Simulation summary

When TiPbO3 (tetragonal perovskite, P4mm) is measured, the bulk modulus is 82.4 GPa (Birch-Murnaghan fit, K0' assumed 4.0, X-ray diffraction compression).
Task: estimate the r2SCAN result for TiPbO3 in No. 11.
Answer: bulk modulus B0 54 GPa